Calculated properties

Formula; Symmetry; System; Theory; Electron effective mass m* [m0]
Br5 Cu1 Li4; R3m, No. 160; +2% uniaxial strain along [11-20], other dimensions held; AM05; 0.37